Relaxed structures from a DFT study of interstitial O near the interface of amorphous HfO2 on amorphous InGaZn4O7

They can include metastable forms and reference structures, such as a clean host or a free molecule. Learned potentials proposed many of the starting structures, and made any amorphous part.

A periodic cell (Ga22Hf80In22O315Zn88, charge -2), relaxed in HSE06:
527
Lattice="11 11 0 -11 11 0 0 0 26.5684" pbc="T T T"
O -6.586 8.625 0.038
O 4.379 8.565 0.26
O -0.034 7.126 0.547
O -0.072 18.136 0.526
O 2.938 6.448 0.622
O 2.96 17.476 0.626
O -1.299 20.529 0.817
In 1.479 2.505 0.851
O -4.22 9.007 0.899
O -1.259 9.506 0.89
In 1.471 13.528 0.871
Zn 0.149 21.806 1.029
Zn -3.659 7.15 1.114
Zn 0.211 10.777 1.084
Zn -3.695 18.155 1.121
O -4.817 5.592 1.284
Zn -8.113 8.394 1.338
O 6.671 9.019 1.279
O -4.878 16.588 1.293
O -9.116 9.988 1.376
Zn -5.131 12.822 1.42
O 1.284 15.504 1.446
O 1.24 4.464 1.458
Zn 2.802 8.325 1.495
In -2.994 10.535 1.547
In 7.995 10.654 1.488
O -5.847 11.008 1.456
O 5.213 11.149 1.496
Zn 5.857 12.966 1.467
O 1.9 9.979 1.592
O 7.849 12.739 1.785
Zn 4.417 16.994 1.944
O -0.152 1.597 1.98
Zn 4.33 5.91 1.99
O -0.133 12.588 2.017
Zn -0.827 7.917 2.195
Zn -7.679 11.066 2.151
Zn 3.398 11.101 2.199
O -3.19 12.46 2.249
Zn -0.796 18.988 2.17
Zn -5.447 9.248 2.498
O -8.401 12.843 2.476
O 2.63 12.888 2.487
O -5.672 14.285 2.533
Ga -1.725 2.472 2.632
O 5.313 14.404 2.595
O -2.102 4.245 2.663
Zn -4.088 4.437 2.708
O -2.128 15.106 2.691
Zn -4.11 15.377 2.651
O -2.523 18.215 2.732
O -2.582 7.294 2.801
O -6.726 7.859 2.755
Zn 5.482 8.846 2.807
Ga -1.699 13.352 2.763
O 4.022 7.647 2.957
Zn 1.365 5.086 3.237
Zn 1.467 16.238 3.189
O 3.357 5.296 3.625
O -3.93 10.016 3.568
O 7.881 10.59 3.59
O 3.425 16.537 3.63
Zn 0.893 1.775 3.734
O 0.109 6.543 3.663
Zn 0.991 12.856 3.727
O 0.132 17.547 3.675
In -7.307 14.152 3.756
In 3.674 14.299 3.773
O -0.749 9.193 3.939
O -0.668 20.202 3.881
O -6.955 10.541 3.972
O 4.157 10.547 3.982
In -1.882 16.683 4.093
In -1.975 5.749 4.153
Zn 8.239 8.654 4.199
O -1.154 1.96 4.387
O 1.64 3.465 4.449
Zn -2.804 8.704 4.434
Zn 6.096 10.794 4.424
Zn -5.197 11.281 4.434
O 1.649 14.597 4.381
Zn 9.619 10.995 4.496
O -1.034 12.865 4.494
O -3.976 16.018 4.52
Ga 3.71 18.22 4.455
O -3.932 4.937 4.628
O 6.28 8.696 4.629
O 2.225 19.391 4.612
Ga 3.401 6.909 4.671
O 2.158 8.394 4.687
Zn -0.869 10.951 4.732
Ga 0.38 7.979 4.804
Ga 0.421 19.005 4.793
O -5.929 13.119 5.008
Ga 2.851 10.057 5.145
O 1.371 11.33 5.083
O -9.592 11.395 5.101
Ga -8.224 10.095 5.181
O 4.817 13.344 5.176
Zn 6.537 6.715 5.351
Zn 6.277 14.474 5.537
Zn -4.676 14.565 5.531
O -5.939 7.517 5.639
O -2.553 18.194 5.589
O -2.746 7.226 5.696
O -0.979 4.971 5.866
Zn 1.012 15.66 5.929
O -0.978 15.905 5.851
Zn -1.469 3.065 6.037
Zn 1.011 4.595 5.96
O 4.739 7.012 5.952
Zn -4.512 6.235 6.072
O -2.11 10.442 6.125
Zn -1.433 14.022 6.127
O 2.263 6.05 6.249
O 9.082 10.715 6.312
O -4.992 10.923 6.41
O 6.099 11.001 6.372
O 2.255 17.005 6.474
O 0.031 7.921 6.599
Zn 5.477 8.95 6.558
O 0.081 18.939 6.589
Ga 1.247 1.354 6.665
Ga 1.224 12.323 6.659
Zn 4.678 12.313 6.749
O -3.224 13.439 6.739
Zn -5.677 9.074 6.794
O 3.502 9.627 6.837
Zn -6.294 12.494 6.807
O 7.746 13.55 6.789
O -7.673 9.633 6.898
O 0.469 13.952 6.932
O 0.373 2.925 6.963
Ga -3.32 11.545 6.966
Ga 7.71 11.654 7.017
O -5.774 15.205 7.003
O 5.421 15.69 6.981
Zn 4.011 5.633 7.256
In -1.554 6.553 7.341
In -1.558 17.517 7.308
Zn -0.769 20.58 7.341
Zn -0.851 9.573 7.368
O 2.868 12.148 7.454
O -8.096 12.26 7.477
Zn 3.694 16.287 7.534
Zn 1.858 7.512 7.623
O 0.146 11.261 7.711
Zn 1.865 18.511 7.687
O -10.536 11.123 7.814
O -3.292 5.534 8.097
O -3.247 16.403 8.11
O 6.374 8.341 8.249
O -4.665 8.365 8.37
Ga 2.743 10.437 8.439
Ga -8.403 10.472 8.475
O 5.268 13.055 8.513
In -4.392 14.629 8.462
In 6.616 14.689 8.451
O -5.698 12.978 8.61
O -0.288 5.597 8.741
Zn 0.683 14.893 8.715
O -0.252 16.608 8.729
O -1.602 19.391 8.731
Zn 0.573 3.843 8.777
O 3.5 6.871 8.783
O -1.585 8.396 8.771
O 1.535 9.059 8.805
O -3.246 11.252 8.77
O 7.703 11.314 8.805
O 3.534 17.855 8.923
O 2.634 15.117 8.962
O 1.569 19.959 8.966
O 2.461 4.068 9.123
Zn 3.351 13.33 9.22
Zn -7.65 13.367 9.235
Zn 4.667 8.347 9.314
Ga 0.295 11.91 9.439
Ga 0.29 0.892 9.494
Zn -6.391 8.362 9.473
In -4.27 6.465 9.641
O -6.833 10.239 9.622
O 4.242 10.236 9.604
Zn -5.263 11.457 9.637
Zn 5.761 11.565 9.637
In -4.215 17.445 9.564
O -0.435 2.511 9.814
In -3.275 9.332 9.803
In 7.714 9.357 9.761
O 2.084 11.725 9.845
O -0.253 13.581 9.807
O -8.931 11.761 9.916
O -5.624 15.922 10.069
O 5.38 15.894 10.101
In -0.012 8.954 10.27
In -0.073 19.89 10.273
In 3.307 5.485 10.405
O 10.15 10.823 10.39
O -0.823 10.865 10.399
Zn -2.764 12.343 10.447
Zn 8.295 12.383 10.443
O 7.385 14.137 10.443
Ga -0.722 5.947 10.468
O -3.626 14.11 10.459
In 3.337 16.482 10.495
Ga -0.717 16.898 10.458
O 6.122 8.018 10.749
O -2.558 6.14 10.915
O -4.942 7.99 10.871
O -2.551 17.115 10.896
O 0.526 7.146 11.069
O -4.08 10.951 11.106
O 6.928 10.99 11.114
O -6.922 13.098 11.102
O 4.099 13.068 11.065
O 0.489 18.105 11.138
Zn 5.593 14.332 11.39
Zn -5.434 14.356 11.372
O -2.058 8.87 11.495
In 3.353 10.957 11.527
O -2.078 19.858 11.472
Zn -2.561 4.292 11.647
In -7.661 10.98 11.554
Zn -2.566 15.265 11.635
O -0.551 4.557 11.697
O -0.569 15.532 11.708
Zn -0.251 2.621 11.772
Zn -0.22 13.607 11.76
O 3.727 6.992 11.898
O 1.61 9.81 11.947
O -9.383 9.806 11.994
O 2.305 15.59 12.105
O 3.71 17.891 12.126
O 2.335 4.66 12.155
Zn 2.076 7.957 12.156
Zn -1.556 10.609 12.235
Zn 9.41 10.598 12.225
Zn 2.056 18.953 12.184
O -1.905 12.584 12.293
O 9.091 12.583 12.317
Ga 5.209 7.949 12.41
Zn -8.273 13.705 12.38
Zn 2.763 13.657 12.405
Zn -2.682 18.375 12.527
Zn -2.692 7.404 12.565
Ga -5.829 7.94 12.569
O -6.281 9.722 12.607
O 4.728 9.71 12.586
Zn 6.367 10.796 12.943
O 1.021 1.851 12.968
Zn -4.626 10.77 12.952
O 1.033 12.828 12.978
Zn 0.612 5.434 13.064
Zn 0.552 16.46 13.063
O -5.844 15.005 13.203
O 5.153 15.007 13.195
O -4.46 7.035 13.439
O 6.52 7.054 13.373
O -7.27 11.909 13.496
O 3.75 11.913 13.467
O -2.802 4.109 13.573
O -2.811 15.097 13.562
Zn 3.488 16.112 13.636
Zn 3.493 5.045 13.708
Zn -9.941 10.849 13.69
Zn 1.059 10.859 13.694
O 1.417 7.132 13.775
O -4.451 12.602 13.791
O 6.553 12.626 13.801
Ga -2.729 13.266 13.849
O 1.392 18.121 13.805
O -1.452 6.675 13.907
O -0.789 9.973 13.886
Ga 8.279 13.278 13.869
Zn -4.5 16.107 13.944
O -1.445 17.652 13.87
O -0.805 20.974 13.878
Zn -4.502 5.089 13.984
Zn -0.234 8.123 14.329
O -3.829 9.587 14.302
O 7.141 9.611 14.301
Zn -0.262 19.122 14.33
O 2.949 3.166 14.412
O 2.963 14.183 14.41
O -0.06 4.277 14.64
Zn -6.923 10.249 14.628
Zn 4.081 10.239 14.611
O -0.072 15.267 14.638
Hf -6.193 13.217 14.683
Hf 4.813 13.229 14.69
O -6.492 8.207 14.773
O 4.497 8.211 14.795
O -8.813 9.72 14.929
O 2.178 9.732 14.917
Hf 1.121 2.676 14.979
Hf 1.134 13.691 14.978
O -1.702 12.532 15.183
O 9.319 12.548 15.195
Hf -1.73 16.255 15.333
Hf -1.711 5.264 15.354
Hf 2.577 7.711 15.436
Hf -2.252 10.328 15.38
Hf 8.737 10.338 15.362
Hf 2.572 18.711 15.446
O 3.087 5.748 15.48
Hf -4.492 7.849 15.538
Hf 6.489 7.86 15.499
O 3.101 16.752 15.454
O -3.729 5.897 15.622
O -10.035 11.84 15.585
O 0.968 11.867 15.609
O -3.746 16.905 15.58
O -6.216 11.693 16.042
O 4.776 11.689 16.032
O -2.514 19.341 16.047
O -2.53 8.354 16.13
O -5.929 14.754 16.062
O 5.105 14.763 16.056
O 0.641 7.94 16.165
O -2.818 14.772 16.234
O 0.632 18.983 16.169
O -2.8 3.772 16.252
O 7.54 11.479 16.543
O -0.746 9.999 16.623
O -3.449 11.456 16.567
O -0.785 21.018 16.639
O 1.82 3.29 16.806
O 1.821 14.314 16.805
Hf -9.72 10.264 16.859
Hf 1.309 10.279 16.871
O -5.607 6.57 17.028
O 5.399 6.561 17.024
O -5.124 9.103 17.022
O 5.898 9.099 17.013
O -1.181 6.03 17.144
Hf 3.383 15.62 17.125
O -1.183 17.028 17.112
Hf 3.379 4.602 17.151
O -8.122 8.757 17.23
O 2.894 8.762 17.214
Hf -2.269 13.079 17.219
Hf 8.734 13.073 17.235
Hf -4.402 4.717 17.379
Hf -4.412 15.716 17.367
Hf -0.949 19.035 17.439
Hf -0.907 8.042 17.467
Hf -5.144 11.072 17.679
Hf 5.861 11.065 17.661
O -0.743 3.516 18.06
O -9.073 11.677 18.073
O 1.941 11.705 18.08
O -0.757 14.516 18.054
Hf -6.523 7.932 18.191
Hf 4.487 7.922 18.178
O -0.837 1.05 18.298
O 2.992 6.221 18.332
O -0.856 12.037 18.297
O -3.764 13.84 18.324
O 7.248 13.86 18.346
O 2.974 17.214 18.311
Hf 0.909 2.291 18.508
Hf 0.901 13.306 18.508
O -6.109 15.256 18.518
O 4.888 15.27 18.504
O 0.316 9.399 18.648
O -3.317 16.776 18.726
O 0.248 20.391 18.672
O -3.318 5.812 18.76
O -2.344 19.646 18.818
O -2.249 8.66 18.928
O -6.257 9.877 18.975
O 4.725 9.877 18.951
O -3.515 11.275 19.031
O 7.51 11.279 19.007
O 2.333 3.799 19.193
Hf -1.446 5.081 19.189
O -5.913 12.486 19.223
O 5.083 12.483 19.192
O 2.32 14.793 19.2
Hf -1.451 16.101 19.184
O 0.318 6.869 19.346
O 0.304 17.852 19.339
Hf 9.383 10.558 19.54
Hf -1.649 10.609 19.573
O -5.363 7.415 19.831
O 5.644 7.466 19.844
Hf 1.861 5.679 20.074
Hf -6.815 14.224 20.106
Hf 4.19 14.228 20.08
Hf 1.846 16.672 20.07
Hf -3.336 7.659 20.283
Hf 7.677 7.731 20.313
Hf -3.799 12.989 20.317
Hf 7.216 12.951 20.329
O -2.343 3.603 20.379
Hf 1.054 8.76 20.371
O -2.354 14.633 20.367
Hf 1.077 19.76 20.367
O 0.662 1.995 20.516
O 2.362 10.322 20.544
Hf 4.311 10.98 20.511
O 0.618 12.998 20.513
O 2.755 7.579 20.624
O -8.58 10.287 20.552
Hf -6.632 10.963 20.565
O 2.768 18.553 20.608
O -0.046 4.663 20.713
O -0.062 15.67 20.727
O -2.021 12.129 20.846
O 8.998 12.078 20.844
O -2.008 6.38 20.928
O -2.029 17.403 20.937
O -0.137 10.337 21.051
O -5.105 14.416 21.117
O 5.895 14.387 21.108
O -0.057 21.362 21.064
O 3.567 4.991 21.187
O 8.56 9.402 21.164
O -7.663 12.648 21.2
O 3.31 12.672 21.156
O 3.557 15.97 21.185
O -2.648 9.507 21.291
O -4.832 11.519 21.436
O 6.117 11.483 21.41
Hf -0.965 2.703 21.549
Hf -0.995 13.749 21.564
Hf -6.303 7.377 21.666
Hf 4.688 7.436 21.662
Hf -9.413 11.676 21.84
Hf 1.566 11.72 21.833
O -6.255 9.429 21.884
O 4.569 9.491 21.933
O -4.272 7.958 22.146
O -0.05 7.976 22.067
O -0.016 19.006 22.059
O 6.674 8.161 22.187
O 1.394 5.947 22.301
O 1.397 16.945 22.305
Hf -0.768 5.872 22.447
Hf -0.779 16.911 22.469
O -5.253 5.867 22.617
O 5.828 5.954 22.557
Hf -4.363 10.02 22.686
O 7.818 13.494 22.658
O -3.149 13.565 22.657
Hf 9.814 9.869 22.783
O -0.158 1.164 22.924
Hf -1.094 9.857 22.854
Hf 6.306 10.155 22.897
O -0.157 12.159 22.95
O 1.755 3.303 22.996
O -9.247 9.719 23.023
O 1.581 9.729 22.991
O 1.711 14.246 22.97
Hf -4.447 15.11 22.967
Hf 6.525 15.051 22.967
Hf 2.97 4.73 23.144
Hf 2.928 15.675 23.125
O -0.707 3.922 23.165
O -0.715 14.961 23.186
O 3.56 7.22 23.335
O -2.719 5.478 23.439
O 3.567 18.273 23.354
Hf 1.535 7.703 23.461
O -2.697 10.897 23.541
O 8.169 10.857 23.45
O -2.727 16.524 23.48
Hf 1.536 18.724 23.463
O -6.366 14.536 23.627
O 4.599 14.486 23.628
O -2.15 8.274 23.788
O -8.68 12.025 23.794
O 2.385 11.987 23.768
O -2.165 19.266 23.757
Hf -3.871 7.079 24.086
Hf 7.092 7.141 24.059
O -5.26 11.625 24.218
O 5.647 11.637 24.222
Hf 0.564 2.462 24.474
O -0.029 6.733 24.484
O -4.887 8.914 24.468
Hf 0.513 13.479 24.503
O -0.056 17.73 24.463
O 5.862 8.853 24.588
Hf -3.253 12.516 24.626
Hf 7.775 12.48 24.627
O -0.211 20.671 24.664
O -0.207 9.668 24.755
Hf -6.943 12.908 24.826
O 2.444 16.669 24.842
Zn -1.859 4.115 24.866
O 2.447 5.72 24.856
Hf 4.03 12.918 24.883
O 7.183 14.542 24.949
Zn -1.874 15.153 24.882
Hf -9.145 10.427 25.01
Hf 1.829 10.452 24.974
O -3.821 14.586 24.954
O -1.455 2.063 25.07
O -1.466 13.114 25.097
O -5.39 6.122 25.217
O 5.586 6.098 25.186
O 2.218 8.455 25.243
O 2.126 19.389 25.295
Hf -7.092 7.139 25.443
Hf 3.929 7.187 25.474
O 2.406 2.921 25.609
O 2.359 13.914 25.602
Hf -1.158 19.146 25.623
O -0.023 4.102 25.701
Hf -1.147 8.103 25.653
O -7.317 11.04 25.705
O -0.037 15.132 25.726
O 3.637 11.038 25.794
O -2.808 7.015 25.911
O -2.896 18.181 25.918
O 0.82 0.89 26.026
Hf -5.42 10.205 26.022
O 7.318 11.139 26.13
O 0.817 11.882 26.053
Zn -5.11 15.42 26.239
Zn 5.948 15.433 26.247
Hf 5.468 10.166 26.251
O -3.686 11.383 26.276
O -5.887 13.612 26.34
Hf 1.082 5.632 26.393
O 5.087 13.674 26.363
Hf 1.073 16.665 26.381
